First-principles data

formula  case  theory  result
the reactant complex of the gas-phase reaction Hf(N(CH3)2)3Cp + SiH3OH → Hf(N(CH3)2)2(OSiH3)Cp + HN(CH3)2  singlet; second reactant: a molecular model of a lone silanol, in its smallest model; surface modeled: silica  ωB97X-D3(BJ)  ΔS with respect to the free reactants at 298 K and 1 bar -226.5 J/(mol K); d(N–Si) of the additional bond between the reactants 1.98 angstrom; N-Si MBO (additional reactant–reactant bond) 0.62; sum of Hirshfeld charges on the atoms of the first reactant 0.14 e
pre-reaction complex for the gas-phase abstraction reaction InF₃ + CH₃ → InF₂ + CH₃F  S = 1/2  ωB97X-D3(BJ)  ΔS with respect to the free reactants at 298 K and 1 bar -117.1 J/(mol K); d(In–C) of the additional bond between the reactants 2.49 angstrom; In-C MBO (additional reactant–reactant bond) 0.41; sum of Hirshfeld charges on the atoms of the first reactant -0.22 e; net spin population (α − β) on the first reactant moiety 0.22